Simulation summary

Sn3Ge7 in I-4m2, neutral Ge vacancy (site 4 of 4), 30-atom cell, Ge-rich by DFT-r2SCAN => formation energy 0.90 eV